Within r2SCAN+rVV10, GdRhZn4 (F-43m) is found to have a ΔE_f of -0.49 eV/atom. Cs2 Ni3 S4 (Fmmm, #69) was studied in DFT (r2SCAN), where its ΔE_f equals -0.90 eV/atom. Within DFT (r2SCAN), Ag2 Ge1 Mg1 Te4 (I-42m, #121) is found to have a ΔE_f of -0.32 eV/atom. Within DFT-PBEsol, Ni5 P2 Th1 (Immm, #71) is found to have a ΔE_f of -0.78 eV/atom.